formula & space group & system & method & volume [Å³ per atom] \\
\hline
As1 Hg2 Rb1 Se1 & I$\bar{4}$m2 & - & DFT (LDA) & 32 \\
Ir2 Mo3 Pt2 W1 & Pmm2 & uniaxial strain ε = +2.4% along [010] & DFT (PBEsol) & 15 \\